{"formula": "AuInSe2", "sg": "R-3m", "xc": "PBEsol", "calculated E_g [eV]": 0.00}
{"formula": "In2BN2P", "sg": "Imm2", "xc": "r²SCAN", "calculated E_g [eV]": 0.24}
{"formula": "MgZn3Se4", "sg": "P3m1", "case": "on the lattice of MgZn3S4", "xc": "MS1", "calculated E_g [eV]": 2.46}
{"formula": "TeS2", "sg": "C2", "case": "at 2 GPa", "xc": "HSE06", "calculated E_g [eV]": 1.61}
{"formula": "Cs2MgH4", "sg": "I4/mmm", "xc": "evGW@r2SCAN", "calculated E_g [eV]": 5.88}
{"formula": "Ga2AlAsSe3", "sg": "Cm", "xc": "PBE0-1/3", "calculated E_g [eV]": 2.52}
{"formula": "MgGa2SiN4", "sg": "I-42m", "xc": "HSE06", "calculated E_g [eV]": 4.21}
{"formula": "In2Ga2P3Bi", "sg": "Cmm2", "xc": "HSE06", "calculated E_g [eV]": 0.25}
{"formula": "HgGaSbTe", "sg": "R3m", "xc": "ωB97X", "calculated E_g [eV]": 3.89}
{"formula": "Ti2SnGeO8", "sg": "Cmmm", "case": "fixed Hf2SnGeO8 cell", "xc": "vdW-DF3-opt2", "calculated E_g [eV]": 1.08}
{"formula": "ZrC2", "sg": "P6/mmm", "case": "on the lattice of ZrB2", "xc": "PBEsol", "calculated E_g [eV]": 0.00}
{"formula": "InAuI2", "sg": "C2/m", "case": "-1% uniaxial strain along [100]", "xc": "HSE06", "calculated E_g [eV]": 1.25}
{"formula": "ScIn3AlN5", "sg": "R3m", "case": "under uniaxial strain of +1% in the [1-100] direction", "xc": "DD-RSH-CAM", "calculated E_g [eV]": 1.61}
{"formula": "MgRuIrGa", "sg": "F-43m", "xc": "LDA", "calculated E_g [eV]": 0.00}
{"formula": "silicon", "sg": "P21/m", "case": "P = 2 GPa", "xc": "TASK", "calculated E_g [eV]": 0.63, "measured": "Si (diamond, Fd-3m) at ambient pressure: band gap 1.14 eV (298 K)"}
{"formula": "1T-platinum(IV) sulfide", "xc": "r2SCAN+D3(BJ)", "calculated E_g [eV]": 0.76, "measured": "band gap 0.95 eV (layer-type structure)"}